{"formula": "a-InGaZnO4 cooled at a rate of 270 × 10¹² K/s", "case": "O atom (bonded to 3 Ga at 1.83 to 1.89 Å), defect-free, melt-quenched sample 5", "xc": "r2SCAN with semicore states", "remark": "such values missed their lab check; a learned potential made the glass", "¹⁷O quadrupole coupling constant (C_Q) [MHz]": 5.51}